Computed values

scheelite-type LuVO4 (I41/a), Ir substituting for V, 1 in 4 by BEEF-vdW (remark: doubtful: it includes the strain energy of another functional's geometry) → substitution energy 7.93 eV